Computed values

tetragonal UAu₂Si₂ (P4/nmm) was studied in DFT-r2SCAN, where its number of 3p electrons per silicon atom in filled states equals 2.9 and its mean energy of the filled silicon 3p states measured from the Fermi level equals -4.17 eV.

tetragonal RbPaSe₂S (P4/mmm) was studied in r2SCAN+rVV10, where its number of 4p electrons per rubidium atom in filled states equals 6.0, its VBM-referenced center of mass of the occupied Rb 4p partial DOS equals -10.65 eV, its number of 6d electrons per protactinium atom in filled states equals 2.8, its number of 5f electrons per protactinium atom in filled states equals 1.7, its VBM-referenced center of mass of the occupied Pa 5f partial DOS equals -1.71 eV and its number of 4p electrons per selenium atom in filled states equals 4.5.

Within DFT-r2SCAN, tetragonal SrPdAgGa₂ (I4̄m2) is found to have a number of 4p electrons per gallium atom in filled states of 2.5 and a mean energy of the filled gallium 4p states measured from the Fermi level of -2.52 eV.

CaCoZn2Ga (P4/mmm) was studied in DFT-r2SCAN, where its number of 4p electrons per gallium atom in filled states equals 3.0 and its mean energy of the filled gallium 4p states measured from the Fermi level equals -2.81 eV.

Within DFT-r2SCAN, Nb4GaB (P4/mcc) is found to have a number of 4d electrons per niobium atom in filled states of 4.1, a mean energy of the filled niobium 4d states measured from the Fermi level of -2.08 eV, a number of 4s electrons per gallium atom in filled states of 1.0, a mean energy of the filled gallium 4s states measured from the Fermi level of -7.06 eV, a number of 4p electrons per gallium atom in filled states of 2.3 and a mean energy of the filled gallium 4p states measured from the Fermi level of -2.92 eV.

Within r2SCAN+U, orthorhombic Rb₂CuCdF₆ (Cmmm) is found to have a number of 2p electrons per fluorine atom in filled states of 5.8 and a VBM-referenced center of mass of the occupied F 2p partial DOS of -3.00 eV.

monoclinic Na₂ZrSiO₅ (P2₁/c) was studied in DFT-r2SCAN, where its number of 4d electrons per zirconium atom in filled states equals 1.8, its VBM-referenced center of mass of the occupied Zr 4d partial DOS equals -3.17 eV, its number of 3p electrons per silicon atom in filled states equals 0.9, its VBM-referenced center of mass of the occupied Si 3p partial DOS equals -4.07 eV, its number of 2p electrons per oxygen atom in filled states equals 5.1 and its VBM-referenced center of mass of the occupied O 2p partial DOS equals -2.31 eV.

monoclinic RaAuO₂ (C2/m) was studied in DFT-r2SCAN, where its number of 5d electrons per gold atom in filled states equals 9.1, its VBM-referenced center of mass of the occupied Au 5d partial DOS equals -3.96 eV, its number of 2p electrons per oxygen atom in filled states equals 5.2 and its VBM-referenced center of mass of the occupied O 2p partial DOS equals -2.81 eV.

AgTa2F11 (Ibam) was studied in DFT-r2SCAN, where its number of 4d electrons per silver atom in filled states equals 9.9, its VBM-referenced center of mass of the occupied Ag 4d partial DOS equals -0.29 eV, its number of 5d electrons per tantalum atom in filled states equals 2.0, its VBM-referenced center of mass of the occupied Ta 5d partial DOS equals -6.28 eV, its number of 2p electrons per fluorine atom in filled states equals 5.5 and its VBM-referenced center of mass of the occupied F 2p partial DOS equals -4.62 eV.

LiNi3Ge (Cmcm) was studied in DFT-r2SCAN, where its number of 3d electrons per nickel atom in filled states equals 8.9, its mean energy of the filled nickel 3d states measured from the Fermi level equals -1.95 eV, its number of 4s electrons per germanium atom in filled states equals 1.5, its mean energy of the filled germanium 4s states measured from the Fermi level equals -9.81 eV, its number of 4p electrons per germanium atom in filled states equals 3.3 and its mean energy of the filled germanium 4p states measured from the Fermi level equals -4.31 eV.

tetragonal La₄Sn₂Bi (I4̄2d) was studied in DFT-r2SCAN, where its number of 5d electrons per lanthanum atom in filled states equals 2.0, its mean energy of the filled lanthanum 5d states measured from the Fermi level equals -1.90 eV, its number of 4f electrons per lanthanum atom in filled states equals 0.1, its mean energy of the filled lanthanum 4f states measured from the Fermi level equals -1.40 eV, its number of 5s electrons per tin atom in filled states equals 1.4 and its mean energy of the filled tin 5s states measured from the Fermi level equals -7.01 eV.

orthorhombic La₅CoZn₂ (Pbam) was studied in DFT-r2SCAN, where its number of 3d electrons per zinc atom in filled states equals 9.9 and its mean energy of the filled zinc 3d states measured from the Fermi level equals -7.07 eV.